DFT results

monoclinic B2NP (Cm), neutral phosphorus vacancy (site 2 of 3), 36-atom supercell, elemental reference states by DFT-r2SCAN (remark: doubtful: it includes the strain energy of another functional's geometry) => formation energy 2.57 eV